Calculated properties

With r²SCAN, we obtain for Y₄CdAuZn₂ (P2/m) (2/2 SL) a mean Au–neighbor distance (8 nearest neighbors) of 3.093 angstrom and a mean Cd–neighbor distance (8 nearest neighbors) of 3.205 angstrom.

With SOGGA11, we obtain for ordered CoAlSi₀.₅Ge₀.₅ (P4mm) (1/1 SL) (remark: doubtful) a net magnetic moment μ of 0.1 Bohr magnetons per atom.

Calculations on ordered TiFe₂Al₀.₅Ga₀.₅ (Pmma) (2/2 SL) with GGA-PBEsol yield a theoretical density of 7.219 g/cc, an average nearest-neighbour interatomic distance of 2.477 angstrom, a cell length a of 4.104 angstrom, a b-axis length of 5.677 angstrom, a unit-cell edge length c of 8.209 angstrom and a mean Al–neighbor distance (8 nearest neighbors) of 2.496 angstrom.

With r²SCAN, we obtain for CsRbAgCuTe₂ (P3m1) (1/1 SL) a volume per atom of 35 A^3/atom.

Calculations on ordered Ta₀.₅Nb₀.₅S₂ (P3m1) (2/2 SL) with optB86b-vdW yield an average DOS within approximately ±0.4 eV of the Fermi level of 0.559 states/eV per atom.

Calculations on CoIn2 (P4/mmm) with RPA@r2SCAN yield a formation energy per atom of 0.0 eV/atom.

With PBEsol+SOC, we obtain for UCo2Ni2Sn (P-4m2) (2 + 2 superlattice) a net magnetic moment μ of 0.0 Bohr magnetons per atom.

Calculations on Na₂TiAlTe₄ (P3̄m1) (1/1 SL) with LDA (remark: doubtful: it includes the strain energy of another functional's geometry) yield a formation energy per atom of -0.7 eV/atom.

With MACE-MPA-0+D3(BJ) (machine-learned potential), we obtain for HfTiFe3As2 (R3m) (1 + 1 superlattice) a volume per atom of 13 A^3/atom.

With r²SCAN, we obtain for Lu6Al2CO (P4/mmm) (1 + 1 superlattice) a theoretical Eg of 0.0 eV.

With WC, we obtain for HfZr₃Ti₃In (P6̄m2) (1/1 SL) an average DOS within approximately ±0.4 eV of the Fermi level of 1.207 states/eV per atom.

With rVV10, we obtain for TaNbS (P2₁/m) (2/2 SL) a formation energy per atom of -0.7 eV/atom.